First-principles data

r2SCAN+rVV10 with HSE06 band edges predicts that the cubic InSb(110)/tetragonal Rb2CaH4(001) heterojunction has a valence offset (film less substrate) of 0.668 eV and a conduction offset (film less substrate) of -3.67 eV.
r2SCAN+rVV10 with HSE06 band edges gives the cubic AgCl(100)/tetragonal Zn3P2(100) heterojunction, fit 2 a valence offset (film less substrate) of -1.41 eV and a conduction offset (film less substrate) of -0.218 eV.
r2SCAN+rVV10 with HSE06 band edges predicts that F-43m GaAs(111)A on P-3m1 La2O3(0001), fit 2 has a valence offset (film less substrate) of 3.26 eV and a conduction offset (film less substrate) of -0.707 eV.
r2SCAN+rVV10 with HSE06 band edges predicts that the trigonal SiO2(10-10)/cubic BeSe(110) heterojunction has a valence offset (film less substrate) of -3.04 eV and a conduction offset (film less substrate) of 1.49 eV.
r2SCAN+rVV10 with HSE06 band edges gives Pnma GeS(100) on F-43m SiC(110) a valence offset (film less substrate) of 0.702 eV and a conduction offset (film less substrate) of 0.166 eV.
r2SCAN+rVV10 with HSE06 band edges predicts that the rhombohedral NaScO2(10-14)/tetragonal Rb2HgO2(001) heterojunction has a valence offset (film less substrate) of -0.112 eV and a conduction offset (film less substrate) of 2.28 eV.
r2SCAN+rVV10 with HSE06 band edges gives Pm-3m KMgF3(110) on Fd-3m Y2Ti2O7(110) a valence offset (film less substrate) of -2.62 eV and a conduction offset (film less substrate) of 2.68 eV.
r2SCAN+rVV10 with HSE06 band edges gives the orthorhombic MoO3(100)/hexagonal MgTe(11-20) heterojunction a valence offset (film less substrate) of -2.83 eV and a conduction offset (film less substrate) of -2.74 eV.